DFT results

[r²SCAN] SrCaNi (space group Cmcm, #63): theoretical electronic band gap = 0.00 eV
[GGA-PBEsol] TaNi₂Ru (space group Cmcm, #63): theoretical electronic band gap = 0.00 eV
[r2SCANh] TlCu₁₈In₈Ga₉O₃₆ (space group P3̄m1, #164): theoretical electronic band gap = 1.46 eV
[r2SCAN+rVV10] MgInAsTe (space group Pca2₁, #29): theoretical electronic band gap = 1.56 eV
[DD-r2SCANH with spin-orbit coupling] LiTlCd₂Te₄ (space group I4̄2m, #121): theoretical electronic band gap = 1.28 eV
[r2SCAN+rVV10] Ge₃I₄Br₂ (space group Fdd2, #43): theoretical electronic band gap = 2.28 eV
[r²SCAN] SmIrSe3 (space group Pnma) (remark: 4f levels left out): theoretical electronic band gap = 0.83 eV
[DD-RSH-CAM with spin-orbit coupling] NaLaTi2O6 (space group C2/m): theoretical electronic band gap = 4.74 eV
[r²SCAN] B₂O₃ (space group I4/mcm, #140): theoretical electronic band gap = 5.42 eV [lab value: B2O3 (amorphous): optical gap = 7.2 eV]
[HSE] Sr₃Cl₂F₄ (space group P4/nmm, #129): theoretical electronic band gap = 7.47 eV
[r²SCAN] Ba16O15(O2) (space group I4/mmm), no spin: theoretical electronic band gap = 2.35 eV
[r2SCAN+rVV10] KLaCu2Sb2S6 (space group Pmn21): theoretical electronic band gap = 1.13 eV